DFT results

Calculations on a (10-10)-oriented Mo1 Nb1 Zr7 surface [R3] with DFT-r2SCAN yield a surface energy per unit area of 1.77 J/m2. With DFT-r2SCAN, we obtain for Ca3MgB8O16 [P21] a static dielectric constant ε0 of 7.4. Calculations on the (110) surface plane of GeSe2 (germanium diselenide) [Fdd2] with r2SCAN+rVV10 yield a surface energy per unit area of 0.35 J/m2. Calculations on Al6 O12 W1 [R-3] with DFT-HSE06 yield a theoretical bandgap energy of 4.21 eV.